First-principles data

* CoNi2Zn (space group P4mm): MACE-MPA-0 (machine-learned potential) (remark: without LO-TO splitting) highest phonon wavenumber at q = 0 (without LO–TO splitting) 258 cm^-1
* LiTaO2 (space group P3m1), P3m1 chemical order, 25% hetero-pairs: AM05 (remark: doubtful: it includes the strain energy of another functional's geometry) total energy with respect to the P63/mmc-ordered phase 588.2 meV atom⁻¹
* TaTi2S2Se4 (space group P3m1): rev-vdW-DF2 ΔE_f -1.06 eV/atom
* MgO10 (space group P4/mmm): r2SCAN-L density of states within about 0.4 eV of the Fermi energy 0.830 states/eV per atom
* Al2GaP3 (space group Immm): hybrid DFT (HSE06) calculated E_g 0.00 eV
* Ti3ZrC3 (space group Cmcm), on the lattice of Ti3VC3: hybrid DFT (HSE06) density of states within about 0.4 eV of the Fermi energy 0.276 states/eV per atom
* MgLi8 (space group I4/mmm): PET-OMAD-S (machine-learned potential) (remark: doubtful: it relaxed to a cell whose proportions differ from the given one's by over 8%) ΔE_f -0.01 eV/atom
* Ga2PSb (space group P3m1): AM05 (remark: doubtful: it includes the strain energy of another functional's geometry) ΔE_f -0.18 eV/atom
* tetragonal zircon BiVO4 (space group I41/amd), +2.4% biaxial (001) strain at constant perpendicular cell length: PBE0 calculated E_g 4.75 eV
* 1T-NbS2: r2SCAN+D3(BJ) V/N 19.2 A^3/atom
* MgGa2O4 (space group Pnma): DFT (r2SCAN) a-axis length 9.040 angstrom, unit-cell edge length b 2.890 angstrom, length of lattice vector c 10.17 angstrom, density 5.695 g/cm3, nearest-neighbor distance averaged over all atoms 1.979 angstrom, distance from oxygen to the closest atom in its first coordination shell 1.909 angstrom [measured: MgGa2O4 (spinel, Fd-3m): density = 5.298 g/cm³ (X-ray density)]
* Ba3N (space group Cmme): DFT (r2SCAN) (remark: doubtful) length of lattice vector c 4.352 angstrom